Simulation summary

[r2SCAN] ordered Ga0.5Al1.5S3 (P1): bulk modulus = 37 GPa
[r2SCAN] W4FeB4 (Immm): bulk modulus = 320 GPa
[r2SCAN] Sc3WN (Pm-3m): bulk modulus = 125 GPa
[r2SCAN] YNa2O2F (P-3m1): bulk modulus = 76 GPa
[r2SCAN] Hf2Al3C4 (hafnium aluminum carbide) (P63/mmc): bulk modulus = 207 GPa
[r2SCAN+rVV10] MgTlBi intermetallic (P4/nmm): bulk modulus = 31 GPa
[r2SCAN+rVV10] ordered Sn2SiTe0.5SeS2.5 (P1): bulk modulus = 22 GPa
[r2SCAN] Nb4C3O2 (P-3m1): bulk modulus = 103 GPa